{"compound": "tetragonal Cu4Zn5", "space_group": "#139", "system": "(110) slab, 11.2 Å thick layer", "method": "r2SCAN+D4", "electron work function [eV]": 4.50}
{"compound": "tetragonal MoCo3", "space_group": "#139", "system": "iron replacing cobalt (FeCo) (site 1 of 2), 16.7% Fe doping", "method": "MS0", "density of states within about 0.4 eV of the Fermi energy [states/eV per atom]": 0.722, "spin polarisation in the vicinity of the Fermi level [%]": -17.58, "total spin moment per cell [Bohr magnetons]": 6.215, "largest single-site spin moment (m_max) [Bohr magnetons]": 2.444}
{"compound": "tetragonal PbSe2", "space_group": "#140", "system": "(100) slab, 9.6 Å thick layer", "method": "HSE06 hybrid DFT", "valence band maximum below the vacuum level [eV]": 4.93}
{"compound": "orthorhombic TiSi3O8", "space_group": "#71", "method": "RPA@r2SCAN", "E_form [eV atom⁻¹]": -2.92}
{"compound": "rhombohedral BaPdNiZn", "space_group": "#160", "method": "r2SCAN+rVV10", "E_form [eV atom⁻¹]": -0.33}
{"compound": "Zr2O", "space_group": "Pnnm", "system": "(001) surface, 9.6 Å film", "method": "r2SCAN meta-GGA", "γ_surf [J/m²]": 1.83}
{"compound": "cubic inverse perovskite Ca3GeO", "system": "tungsten replacing calcium (WCa), site fraction 1/24", "method": "mBEEF", "remark": "doubtful: it includes the strain energy of another functional's geometry", "energy of substitution [eV]": 5.90}
{"compound": "tetragonal FeInGaSe4", "space_group": "#82", "method": "DFT (PBEsol)", "mass density [g/cm³]": 5.293, "avg. NN distance rNN [Å]": 2.431, "mean bond length at the In site for 4-fold coordination [Å]": 2.612, "mean bond length at the Ga site for 4-fold coordination [Å]": 2.434}
{"compound": "rhombohedral K5AuP2", "space_group": "#166", "system": "(11-20) slab, 5.6 Å thick layer", "method": "DFT (PBEsol)", "γ_surf [J/m²]": 0.29}
{"compound": "Pt2Ni2GeTi", "space_group": "P4mm", "method": "r2SCAN meta-GGA", "volume [Å3/atom]": 14.0}
{"compound": "trigonal Pt2Ag", "space_group": "#164", "system": "(0001) slab, 14.0 Å thick layer", "method": "r2SCAN+SOC", "remark": "doubtful: it includes the strain energy of another functional's geometry", "γ_surf [J/m²]": 1.20}
{"compound": "Ba5Nb4O15", "space_group": "P-3m1", "system": "Ni substituting for Nb (3-fold site), 1 in 4", "method": "DFT (PBEsol)", "total spin moment per cell [Bohr magnetons]": 1, "largest single-site spin moment (m_max) [Bohr magnetons]": 0.290}
{"compound": "rhombohedral Y2Ir3Ga", "space_group": "#166", "system": "germanium replacing gallium (GeGa), site fraction 1/4", "method": "r2SCAN meta-GGA", "energy of substitution [eV]": 0.03}
{"compound": "CrMn2Si", "space_group": "P4/mmm", "method": "MACE-MPA-0 (machine-learned potential)", "volume [Å3/atom]": 11.0}
{"compound": "monoclinic BiIn2SbTe6", "space_group": "#8", "system": "neutral tellurium-on-indium antisite (TeIn) (site 2 of 2), 30-atom supercell, referenced to the pure elements", "method": "rVV10", "defect formation enthalpy ΔHf [eV]": 0.93}
{"compound": "tetragonal Ru4Ir5", "space_group": "#139", "method": "PET-OMAD-S (machine-learned potential)", "incompressibility [GPa]": 350}
{"compound": "rhombohedral Zn2BiSbO6", "space_group": "#148", "system": "neutral zinc-on-antimony antisite (ZnSb), 40-atom supercell, referenced to the pure elements", "method": "DFT (PBEsol)", "defect formation enthalpy ΔHf [eV]": 3.85}
{"compound": "zincblende ZnS", "system": "rhenium replacing zinc (ReZn), site fraction 1/16", "measured": "undoped ZnS (cubic, F-43m): band gap 3.8 eV (single crystal)", "method": "r2SCAN meta-GGA", "computed maximum bandgap in the neighbourhood of the Fermi energy [eV]": 1.516, "computed energy of the lowest unoccupied state relative to the highest occupied state [eV]": 0.000}
{"compound": "rhombohedral MgSc2Au4In", "space_group": "#166", "method": "AM05", "density of states within about 0.2 eV of the Fermi energy [states/eV per atom]": 0.477}
{"compound": "tetragonal Ta2NbWC4", "space_group": "#99", "system": "(110) slab, 11.1 Å thick layer", "method": "HSE06 hybrid DFT", "density of states within about 0.2 eV of the Fermi energy [states/eV per atom]": 0.339}
{"compound": "tetragonal YNi2Sb2", "space_group": "#129", "system": "(100) slab, 6.5 Å thick layer", "method": "DFT (PBEsol)", "computed bandgap [eV]": 0.00}
{"compound": "Sc6In2O", "space_group": "Fm-3m", "system": "neutral O vacancy, 36-atom cell", "method": "r2SCAN meta-GGA", "average outward displacement of the defect's nearest neighbors [Å]": 0.015, "maximum displacement of a host atom from its unrelaxed position [Å]": 0.015}
{"compound": "triclinic MoPt2Se4STe", "space_group": "#1", "method": "r2SCAN+rVV10", "mass density [g/cm³]": 7.786, "avg. NN distance rNN [Å]": 2.440, "lattice parameter a [Å]": 6.137, "b-axis length [Å]": 6.308, "unit cell dimension c [Å]": 6.395, "mean bond length at the Se site for 3-fold coordination [Å]": 2.554}
{"compound": "CaNi4Ge6", "space_group": "I-42m", "system": "(001) surface, 13.1 Å film", "method": "BLYP", "electron work function [eV]": 3.98}
{"compound": "tetragonal MgMn2Rh3", "space_group": "#123", "method": "r2SCAN-L", "density of states within about 0.4 eV of the Fermi energy [states/eV per atom]": 0.809, "spin polarisation in the vicinity of the Fermi level [%]": 60.48, "largest single-site spin moment (m_max) [Bohr magnetons]": 3.507}
{"compound": "tetragonal BaSr2CaSb2O", "space_group": "#107", "method": "DFT (PBEsol)", "remark": "doubtful", "low-frequency dielectric constant": 20.5}
{"compound": "Sr2Zr3O8", "space_group": "C2/m", "system": "(110) surface, 5.6 Å film", "method": "HISS", "electron affinity (EA) [eV]": 1.49}
{"compound": "Zn2Si2P3As", "space_group": "C2", "system": "S substituting for As, 1 in 4", "method": "r2SCAN meta-GGA", "energy of substitution [eV]": 0.51}
{"compound": "In3Ga3P2As4", "space_group": "P1", "system": "S substituting for As (site 3 of 4), 1 in 8", "method": "DFT-LDA", "remark": "doubtful: it includes the strain energy of another functional's geometry", "energy of substitution [eV]": -0.37}
{"compound": "Ba3NiRu2Ir3As6", "space_group": "F222", "method": "r2SCAN meta-GGA", "mean bond length at the Ni site for 4-fold coordination [Å]": 2.413}
{"compound": "tetragonal Cu2CrS4", "space_group": "#121", "system": "2D form, 2 layers thick", "method": "r2SCAN-L", "computed bandgap [eV]": 0.35}
{"compound": "monoclinic Mg3PdZn", "space_group": "#12", "method": "DFT (PBEsol)", "incompressibility [GPa]": 62}